{"compound": "ruthenium at the coincidence-lattice interface between Cu(111) and the C-terminated (-1-1-1) face of cubic 3C-SiC", "system": "1 solute per 0.72 nm², 13:9 surface unit cell match, twist angle 13.9°, SiC strain -1.4% and -1.4%", "method": "r2SCAN meta-GGA", "remark": "this method missed its lab check; an idealized interface, with no sites tried inside the SiC; includes a transfer of charge that parted faces wouldn't have", "ΔW_sep per solute atom (Rice-Wang), solute on the SiC fracture surface, negative for embrittlement [eV]": 0.33, "areal change in work of separation caused by the solute (negative if embrittling), solute on the SiC fracture surface [J m-2]": 0.07}
{"compound": "S at the Σ11 (113)[1-10] symmetric tilt grain boundary in bcc Mo", "system": "Γ = 1/0.99 atoms/nm²", "method": "GGA-PBEsol", "remark": "only its sign in r2SCAN was checked against measurements", "ΔW_sep per solute atom (Rice-Wang), solute at the most stable site of either fracture surface, negative for embrittlement [eV]": -1.77}
{"compound": "H at the Σ17 (410)[001] symmetric tilt grain boundary in fcc Cu", "system": "one solute atom per 0.79 nm²", "method": "RPBE", "remark": "only its sign in r2SCAN was checked against measurements", "ΔW_sep per solute atom (Rice-Wang), solute at the most stable site of either fracture surface, negative for embrittlement [eV]": -0.37}
{"compound": "Ti at the coincidence interface of Ru(0001) with Ta-terminated WC-type TaN(0001)", "system": "one solute atom per 1.01 nm², matched at 16:13 surface cells, rotated by 13.9°, TaN strained by 2.2% and 2.2%", "method": "RPBE", "remark": "the same calculation in r2SCAN missed its lab check; an idealized interface, with no sites tried inside the TaN; the conductor would break within itself first", "solute-induced change in the work of separation per solute atom in the Rice-Wang model, solute on the Ru side after fracture (negative = embrittling) [eV]": -0.33}